Within r2SCAN+rVV10, a free-standing (110) film of 8 cation layers cut from monoclinic (P21/c) ZrO2 (with 3 HF taken up on each face per 39 Å² cell) (remark: not checked against measurements) is found to have a surface stress σ_s parallel to the 5.29 Å side of the cell (+ tensile, − compressive) of 0.68 N/m, an in-plane surface stress normal to the 5.29 Å lattice vector (positive = tensile) of 0.00 N/m and an absolute in-plane shear surface stress parallel to the 5.29 Å cell edge of 0.21 N/m.